First-principles data

reaction hfac* → CF3C(O)CC(CF3)O* + H* on Al/Cu-terminated η2-CuAl(001) (axes b < c < a), hfac: hexafluoroacetylacetonate by RPBE//rev-vdW-DF2 (remark: not checked against measurements) => surface reaction energy ΔE, each adsorbate in its own cell 0.55 eV
GaN(0001) with 75% of the surface Ga atoms terminated by NH2 and 25% by NH3, etch step *Ga + *NH2 + HF(g) + HF(g) → *Ga-F + HF(g) + NH3(g) (HF turning NH2 into NH3, with a second HF as the proton's relay), lateral cell area of 1.05 nm² by rev-vdW-DF2//r2SCAN+rVV10 (remark: not checked against measurements; the polar slab has an unscreened field) => overall reaction energy, separated reactants to separated products -1.25 eV, ΔE (separated reactants → separated products, best site) -1.25 eV, reaction energy before product desorption, relative to the separated reactants -0.38 eV
reaction Si3H8* → SiH3SiHSiH3* + H* on Si-terminated PtSi(011) (axes b < a < c) precovered with 3.8 CH2CHCH2 per nm², simulation cell of 1.58 nm² in the surface plane by r2SCAN+rVV10//rev-vdW-DF2 (remark: not checked against measurements) => surface reaction energy ΔE, each adsorbate in its own cell -0.57 eV
cyclopentadienyl dissociation to cyclo[CCHCHCHCH] + H on RuAl(110) (Al/Ru-terminated, all species adsorbed) by RPBE//rev-vdW-DF2 (remark: not checked against measurements) => surface reaction energy ΔE, each adsorbate in its own cell -0.01 eV